Computed values

[r²SCAN+rVV10] free-standing TiO2(100) (α-PbO2-type parent phase, Pbcn, No. 60, thickness of 6 cation layers), indexed with a = 4.5 Å, b = 5.5 Å, c = 4.9 Å, coverage of 1 H2O per 27 Å² on each surface (remark: not checked against measurements): effective coordination number (ECoN) of cation layer 1, counted from the surface (average of the two surfaces) = 4.9, effective coordination number (ECoN) of cation layer 2, counted from the surface (average of the two surfaces) = 5.7, effective coordination number (ECoN) of cation layer 3, counted from the surface (average of the two surfaces) = 5.6